crystal & space group & system & expt. & method & remark & result \\
\hline
ordered Sr$_{0.2}$Ca$_{0.8}$O & C2/m & - & - & rigid-ion Morse (force field) & - & incompressibility 108 GPa \\
Zr-Sn compound Zr$_2$Sn & P6$_3$/mmc & (11$\bar{2}$0)-oriented surface, 10.0 Å film & - & HISS & - & computed energy band gap 0.0 eV \\
Hf2GaC & R-3m & (11-20) surface, 6.5 Å film & - & HSE06 & - & work function Φ 3.3 eV \\
SiO2 & C2 & - & SiO2 (phase not stated): band gap 9.0 eV (300 K) & DD-PBE0 & - & computed maximum gap around the Fermi energy 10.94 eV; computed energy separation between the highest filled and lowest empty states 10.94 eV \\
K$_2$NaInSb$_2$ (potassium sodium indium antimonide) & Cmce & Pb substituting for In, 1 in 4 & - & TASK & - & computed maximum gap around the Fermi energy 0.789 eV; computed energy separation between the highest filled and lowest empty states 0.202 eV \\
HfZr3Ir2Ga6 & R3m & - & - & r2SCAN & - & V/N 17 Å^3/atom \\
Nb$_4$NiInC$_2$ (niobium nickel indium carbide) & P$\bar{6}$m2 & (11$\bar{2}$0)-oriented surface, 6.2 Å film & - & MACE-MPA-0 (machine-learned potential) & - & surface formation energy 1.9 J/m^2 \\
LaSnSe & P4/nmm & (100) surface, 16.7 Å film & - & PBEsol & doubtful & mean density of states in a window of roughly ±0.2 eV centred on E$_F$ 0.418 states/eV per atom \\
GdLa$_2$O$_3$ (gadolinium lanthanum oxide) & - & (10$\bar{1}$0)-oriented film, about 9 Å thick (on the ordered crystal's own axes), with Y for the outermost La & - & PBEsol & - & net magnetic moment μ 1.2 μ_B/atom \\
Co-Pd-Ni compound CoPdNi$_5$ & R3m & (11$\bar{2}$0)-oriented surface, 5.0 Å film & - & PBEsol & - & work function Φ 4.6 eV \\
Y$_2$Ir$_3$Si$_5$ (yttrium iridium silicide) & C2/c & Al substituting for Si (site 1 of 3), 1 in 20 & - & PBEsol & - & energy of substitution 0.4 eV \\
Sc-Ir-Ni-In compound ScIrNiIn & F$\bar{4}$3m & neutral Ni vacancy, 32-atom cell & - & rMS-RPBEl & - & mean density of states in a window of roughly ±0.4 eV centred on E$_F$ 0.555 states/eV per atom \\
Ti$_2$Ta$_2$C$_3$ (titanium tantalum carbide) & C2/m & (001)-oriented surface, 5.2 Å film & - & PBEsol+DMFT & - & computed energy band gap 0.0 eV \\
HfPtGe (hafnium platinum germanide) & P$\bar{6}$2m & (10$\bar{1}$0)-oriented surface, 5.8 Å film & - & r2SCAN+SOC & - & work function Φ 4.0 eV \\
Br$_2$Cl$_4$Rb$_2$Sn & I4/mmm & - & - & HSE06 & - & formation enthalpy -1.5 eV atom⁻¹ \\
NbSn3S7Se & P3m1 & In substituting for Sn (site 3 of 3), 1 in 9 & - & r2SCAN+D3(BJ) & - & mean density of states in a window of roughly ±0.4 eV centred on E$_F$ 0.337 states/eV per atom \\
Cr-Zn compound CrZn$_6$ & I4/mmm & Li substituting for Zn (site 1 of 2), 1 in 24 & - & PBEsol+DMFT & - & long-time d-shell moment in the paramagnet (maximum over sites) 2.038 μB; largest instantaneous d-shell magnetic moment 2.730 μB \\
Y2Rh3Sn5 & P21 & Al substituting for Sn (site 5 of 5), 1 in 20 & - & r2SCAN+D3(BJ) & doubtful: it includes the strain energy of another functional's geometry & energy of substitution 0.2 eV \\
Hf2Fe2Cu & C2/c & - & - & PBEsol & - & V/N 15 Å^3/atom \\
La2Ir2O7 & Fd-3m & F substituting for O (next to 4 La), 1 in 28 & - & HSE06 & - & energy of substitution -0.8 eV \\
Zr5NbPt2 & P-4m2 & - & - & r2SCAN & - & formation enthalpy -0.6 eV atom⁻¹ \\
HgS$_4$SeZn$_4$ & Imm2 & - & - & PBEsol & doubtful & mean clamped-ion dielectric constant 7.234; n$_∞$ (orientational average) 2.690 \\
GeS$_2$SnTe$_2$ & C2 & - & - & MS1 & - & formation enthalpy -0.2 eV atom⁻¹ \\
KAlS$_2$ (potassium aluminum sulfide) & C2/c & (001)-oriented surface, 5.1 Å film & - & LDA & doubtful: it includes the strain energy of another functional's geometry & surface formation energy 0.4 J/m^2 \\
Ti3Co5Al2 & P4/mmm & (110) surface, 8.2 Å film & - & PET-OMat-S (machine-learned potential) & - & surface formation energy 1.8 J/m^2 \\
Cs3TlK4S4 & Pm & - & - & PBEsol & - & formation enthalpy -1.0 eV atom⁻¹ \\
Ti2Pd2AlSb & I-42d & - & - & PBEsol & - & lowest zone-center optical phonon frequency (negative if imaginary) 104.2 1/cm \\
HfZr$_2$TiO$_8$ (hafnium zirconium titanium oxide) & P$\bar{4}$2m & neutral interstitial Li atom, 24-atom cell & - & LDA & - & total magnetization of the cell 1 μB; maximum spin magnetic moment on a single atom 0.417 μB \\
Sr-La compound SrLa$_2$ & P$\bar{3}$m1 & - & - & PBEsol & - & V/N 39 Å^3/atom \\
Rb$_2$CrCl$_4$ (rubidium chromium chloride) & I4/mmm & (100)-oriented surface, 9.9 Å film & - & r2SCAN+rVV10 & doubtful: it includes the strain energy of another functional's geometry & surface formation energy 0.3 J/m^2 \\
Al$_2$InP$_2$Sb & Imm2 & - & - & r2SCAN+D3(BJ)-ATM & - & hole eff. mass (directional harmonic avg.) 0.326 m_e \\
chalcopyrite CuGaS2 & I-42d & P substituting for Ga, 1 in 8 & - & HSE06 & doubtful: it includes the strain energy of another functional's geometry & energy of substitution 3.6 eV \\